First-principles data

Si2SSe3 [Cm] was studied in GW (G0W0 from r2SCAN), where its calculated largest energy gap near the Fermi level equals 3.882 eV and its calculated energy separation between the highest filled and lowest empty states equals 3.882 eV.
Within r²SCAN, Au on the Ni site in Ni3In [Pm-3m, no. 221] (1 out of 24) is found to have a unit cell dimension a of 3.721 angstrom, a mean dopant–neighbour distance over the 12 closest atoms of 2.700 angstrom and a lattice volume change on a per-atom basis of 1.857 %.